Q: What does mBEEF give for Cd3Ga3Sb3Se2S in Cm (remark: doubtful: it includes the strain energy of another functional's geometry)?
A: The mixing energy relative to CdGaSbSe and CdGaSbS in the R3m structure is 1.072 meV per atom.